Calculated properties

RhPdAg4 (Pmmm) by DFT-HSE06 (remark: without LO-TO splitting) -> top optical phonon 181 cm-1
CaCuAs (P63/mmc) by DFT-HSE06 -> lowest optical phonon at the zone centre (negative if imaginary) 82.22 cm⁻¹
Al2NP (Pmc21) by SevenNet-l3i5+D3(BJ) (machine-learned potential) (remark: without LO-TO splitting) -> top optical phonon 606 cm-1
Ge2BiAsSe5 (Cm) by PET-OMat-S (machine-learned potential) -> volume 27.1 Å³/atom
NiP2 (P21/c) by PET-OMAD-S (machine-learned potential) -> bulk modulus 129 GPa
Y3LuZr2P6 (Amm2) by DFT-r2SCAN -> energy of formation -1.73 eV/atom
Ti3Se5Te (P3m1) by r²SCAN+D3(BJ) -> energy of formation -1.22 eV/atom
Li3F2Cl (P-3m1) by PET-MAD-S 1.6 (machine-learned potential) -> lowest optical phonon at the zone centre (negative if imaginary) 106.6 cm⁻¹
ZnHgS2 (Pmn21), +0.75% biaxial strain in the (001) plane by DFT-HSE06 -> lowest optical phonon at the zone centre (negative if imaginary) 20.97 cm⁻¹
L12 NbRu3, -1.6% biaxial strain in the (111) plane by DFT-HSE06 -> volume 13.9 Å³/atom
CaCuC2 (Amm2) by r²SCAN+rVV10 -> energy of formation -0.04 eV/atom
Li3NbO4 (I4/mmm), at 6 GPa by DFT-HSE06 -> calculated smallest direct gap 2.701 eV
Ba2GaAl (R3m), +4.5% biaxial strain in the (0001) plane, other dimensions held by DFT (LDA) -> density of states within about 0.2 eV of the Fermi level 0.811 states/eV per atom, mean Fermi velocity 2.384 10⁵ m/s, energy relative to the unstrained cell 30.88 meV/atom, mean in-plane stress, positive in tension 2.619 GPa
HfIrPtNi (Pmmm) by MACE-MPA-0 (machine-learned potential) -> lowest optical phonon at the zone centre (negative if imaginary) 115.0 cm⁻¹
HfZr2NbN4 (Pmm2) by DFT-r2SCAN -> electron-phonon coupling constant λ 0.605, electrons' mean free path at 300 K 4.323 nm
NaFeS3 (R-3), -2% biaxial strain in the (0001) plane by DFT-r2SCAN -> calculated band gap 0.00 eV
H (P63/mmc), at 2 GPa by rVV10 (remark: doubtful: two programs disagree under rVV10) -> calculated band gap 6.94 eV; vs experimental value: H2 (solid, P63/mmc) at ambient pressure: band gap = 15.0 eV (solid molecular hydrogen)
FeMn3B2 (Fmm2) by DFT-r2SCAN -> density 7.900 g/cm³, mean distance to the nearest neighbour 2.102 Å, lattice constant a 4.027 Å, lattice constant b 7.002 Å, lattice constant c 7.224 Å, mean distance from the Mn site to its 15 nearest neighbours 2.441 Å
Sc2Br4ICl (Cm) by r²SCAN+rVV10 -> volume 31.0 Å³/atom
AlAg2 (I4/mmm) by PET-OMAD-S (machine-learned potential) -> volume 16.0 Å³/atom
Ni2Ga2Al (P-3m1), -1% biaxial strain in the (0001) plane by DFT-PBEsol -> volume 13.2 Å³/atom
Cu4Zr2Se3S3 (Cm), -4.5% biaxial strain in the (001) plane, other dimensions held by PET-MAD-S 1.6 (machine-learned potential) -> lowest optical phonon at the zone centre (negative if imaginary) 25.31 cm⁻¹
NbW (Cmmm) by BLYP -> calculated band gap 0.00 eV
IrPS (P213) by r²SCAN+D3(BJ)-ATM -> energy of formation -0.94 eV/atom
TaNi5 (F-43m), +1.2% uniaxial strain along [111] by HSEsol -> density of states within about 0.2 eV of the Fermi level 0.429 states/eV per atom, energy relative to the unstrained cell 1.103 meV/atom, uniaxial stress, positive in tension 3.209 GPa
ZrAlGa2 (P4/mmm) by PBEsol+SOC -> calculated band gap 0.00 eV
Rb2AsOF5 (I4mm), -1% biaxial strain in the (110) plane by HISS -> calculated smallest direct gap 6.508 eV
TiSiO4 (Cmmm), on the lattice of SnSiO4 by DFT-r2SCAN -> mean distance to the nearest neighbour 1.867 Å, mean distance from the Ti site to its 6 nearest neighbours 1.995 Å
NiC2N2SeS (Cm), +3% uniaxial strain along [010], other dimensions held by DFT (LDA) -> largest spin moment on one atom 1.236 μB
YAgS2 (P212121) by DFT-PBEsol -> energy of formation -1.38 eV/atom
α-Zn2V2O7 (C2/c) by DFT-PBEsol -> lowest optical phonon at the zone centre (negative if imaginary) 72.30 cm⁻¹, mean electronic relative permittivity 4.477, long-wavelength refractive index (mean over directions) 2.116
SrMgZn2Ge2 (P-3m1), -2.4% biaxial strain in the (0001) plane by PET-MAD-S 1.6 (machine-learned potential) -> lowest optical phonon at the zone centre (negative if imaginary) 75.03 cm⁻¹